Calculated properties

- Cs2AgAuI3Cl3 (space group No. 38), Amm2 order with 67% unlike pairs: GGA-PBE density ρ 4.494 g/cm³, mean NN distance 2.784 Å, cell parameter a 11.66 Å, b-axis length 12.06 Å, c-axis length 11.11 Å